Simulation summary

Sr4Fe3O10 (I4/mmm) by r²SCAN+U, with independent particles -> film's extinction coefficient k at 248 nm 0.37, film's refractive index n at 248 nm 1.43
ordered Mg<sub>0.8</sub>Zn<sub>0.2</sub>Se (R3m) by hybrid DFT (HSE06) -> calculated band gap 3.0 eV